First-principles data

We ran r2SCAN with spin-orbit coupling, by independent particles and with the shift to HSE06's gap on monoclinic ThTe₂I₂ (space group C2/m) (gap: HSE06, wavelength: 589, thickness: 500) (remark: rough) and found that its α at 589 nm with spin–orbit interaction is 11.58 per μm.
When tetragonal LaCuOTe (space group P4/nmm) (gap: HSE06, wavelength: 589, thickness: 500) is calculated with r2SCAN with spin-orbit coupling, by independent particles and with the shift to HSE06's gap (remark: rough), the α at 589 nm with spin–orbit interaction is 0.2 per μm.